DFT results

With LDA, we obtain for an O_i^{0} center in Ge5Si2 (P-1) (28-atom cell, Ge-rich) (remark: doubtful: it includes the strain energy of another functional's geometry) an E_form of -2.64 eV.
With r²SCAN, we obtain for NaLiCr2O4 (P-1) a highest spin moment of any atom of 2.404 μB.
Calculations on a sheet of Ta2Mo2Se5S3 with PBEsol yield a ΔEf of -0.86 eV/atom.
Calculations on a neutral Ga vacancy in Ga2AlAs3 (Imm2) (30-atom cell) with PBE yield an average outward breathing displacement of the defect's nearest neighbours of -0.206 Å and a maximum host-atom displacement of 0.256 Å.
Calculations on the (11-20) facet of silver subfluoride (Ag2F) (P-3m1) (4.4 Å film) with LDA yield a mean density of states in a window of roughly ±0.2 eV centred on EF of 0.257 states/eV per atom.
With MACE-MPA-0 (machine-learned potential), we obtain for a neutral Ti vacancy in Hf3TiN4 (Pm-3m) (32-atom cell, from the pure elements) an E_form of 1.69 eV.
Calculations on an Ag_Zn center in Mg2ZnS3 (Immm) (1 in 5) with revPBE+D3 (remark: doubtful: it includes the strain energy of another functional's geometry) yield a ΔE_sub of 1.25 eV.
With HSE06+D3(BJ)-ATM, we obtain for In3GaSe3S (Pm) (remark: doubtful: it includes the strain energy of another functional's geometry) an alloy formation enthalpy from the Pm parent compounds In3GaSe4 and In3GaS4 of -0.054 meV atom⁻¹.